We ran r2SCAN on an ordered substitutional alloy with Te occupying 1/8 of the N sites in AlN (space group P63mc) (hexagonal wurtzite, P3m1-symmetric Al8N7Te cell with no net charge, stretched along [0001], free of lateral and shear stress) (remark: the structure may change to another form before the highest stress) and found that its true tensile stress (at 19.6% tensile strain) is 24.7 GPa, its true tensile stress (at 20% tensile strain) is 24.5 GPa, its true tensile stress (at 20.6% tensile strain) is 24.2 GPa, its true tensile stress (at 21.2% tensile strain) is 23.6 GPa and its true tensile stress (at 22.5% tensile strain) is 21.7 GPa.